At the HSE06 on r²SCAN+rVV10 geometries level, rock-salt MgO with 2 Sr for Mg in 16 formula units (one quasi-random cell, stress-free) (remark: not checked against measurements) shows an energy relative to 0.875 rock-salt MgO + 0.125 rock-salt SrO of 258.6 meV per formula unit.